Computed values

Q: What does DFT (r2SCAN) give for interstitial O at the coincidence heterointerface joining Al-terminated θ-phase CuAl2(001) to N-terminated WC-structured TaN(0001) (most stable interstitial site, one solute atom per 1.08 nm², matched at 3:15 surface cells, rotated by 15°, TaN strained by 0.1% and -3.7%) (remark: not checked against measurements; an idealized interface, with no sites tried inside the TaN)?
A: The segregation energy from the CuAl2 lattice interior, interstitial reference site (negative = stable segregation) is -0.85 eV.